First-principles data

Compound & Space group & System & Method & Remark & Result \\
\hline
Co$_{4}$PdNi(11-20) surface & P-6m2, No. 187 & t$_{film}$ = 3.8 Å & HSE06 hybrid DFT & - & work function 4.4 eV \\
YLuS2Te & C2 & - & SCAN & doubtful: it includes the strain energy of another functional's geometry & energy of mixing ΔE$_{mix}$ (reference states: Lu$_{2}$S$_{2}$Te and Y$_{2}$S$_{2}$Te, both in space group Immm) 3.159 meV/atom \\
ordered CdS$_{0.125}$Te$_{0.875}$ & Amm2, No. 38 & S$_{Te}^{0}$ center (site 2 of 4), 32-atom cell, μ$_{i}$ = μ$_{i}$(pure element) & HSE06 hybrid DFT & doubtful: it includes the strain energy of another functional's geometry & formation energy 0.0 eV \\
chalcopyrite CdGeAs$_{2}$ & - & Li$_{Ge}$ center, doped with 10% lithium & rev-vdW-DF2 & - & calculated E$_{gap}$ (HOMO-LUMO) 0.000 eV \\
alpha-V2O5 & Pmmn & P substituting for O (2-fold site), 5% P & HSE06 hybrid DFT & - & net spin magnetic moment per cell 3 Bohr magnetons; max. atomic spin moment m$_{s}$ 0.789 Bohr magnetons \\
Ba$_{8}$Au$_{2}$P(110) surface & C2/m, No. 12 & t$_{film}$ = 15.9 Å & DFT (PBEsol) & - & electronic density of states near the Fermi level (within about 0.2 eV) 1.110 states/eV per atom \\
In$_{2}$MnTeO$_{8}$(100) surface & Cmmm, No. 65 & t$_{film}$ = 9.9 Å & r2SCAN meta-GGA & - & E$_{surf}$ 1.8 J/m^2 \\
Hf6BGe2 & P31m & W substituting for Hf (14-fold site), 1 in 18 & DFT (PBEsol) & - & energy of substitution 0.3 eV \\